DFT results

At the DFT-PBEsol level, ZnGeO3 (Amm2) shows a bulk modulus of 99 GPa.

According to PET-OMat-S (machine-learned potential), LiSc4Ir2 (R-3m) has a bulk modulus of 95 GPa.

At the MACE-MPA-0 (machine-learned potential) level, MnFeCo4Ga2 (P4/mmm) shows a bulk modulus of 192 GPa.

According to PET-MAD-S 1.6 (machine-learned potential), TaV7 (I4/mmm) has a bulk modulus of 142 GPa.

According to DFT-r2SCAN, LuPt3Ge (P4mm) has a bulk modulus of 133 GPa.

At the MACE-MPA-0 (machine-learned potential) level, Co4PdPt (Cm) shows a bulk modulus of 197 GPa.

At the DFT-PBEsol level, RhCo2Ni2Al5 (P4/mmm) shows a bulk modulus of 188 GPa.

According to DFT-PBEsol, NaSrGeNbO6 (F-43m) has a bulk modulus of 190 GPa.